Simulation summary

Compound; Symmetry; System; Functional; Remark; Result
H2MnO2; C2/m; neutral oxygen vacancy, 30-atom cell, from the pure elements; rev-vdW-DF2; -; E_form 3.52 eV
WMoGeSi3; Amm2; -; SevenNet-l3i5 (machine-learned potential); -; lowest q = 0 optical phonon frequency ν_opt (minus sign if imaginary) 76.61 cm^-1
Al4PAs2Sb; P3m1; (11-20) surface, 10.2 Å film; r2SCAN meta-GGA; -; IP 5.21 eV
(11-20)-oriented MgCdSTe surface; R3m; 4.3 Å film; DFT-LDA; -; surface energy γ 0.41 J/m^2
CaCdBr4; P2/m; sheet, 1 layer; HSE06@PBE; -; calculated band gap 4.52 eV
C54 TiSi2; Fddd; neutral interstitial nitrogen atom, under +2.4% of biaxial strain in the (001) plane, 36-atom cell; AM05; -; N(E) within ~0.4 eV of EF 0.354 states/eV per atom
MgB2TiO6; R-3; neutral boron vacancy, 40-atom cell; DFT-LDA; -; "M_tot per cell 3 Bohr magnetons; maximum atom-resolved spin moment 0.629 Bohr magnetons"
Pb2ScTaO6; Amm2; neutral native scandium interstitial, 30-atom cell, from the pure elements; BLYP; doubtful: it includes the strain energy of another functional's geometry; E_form 1.38 eV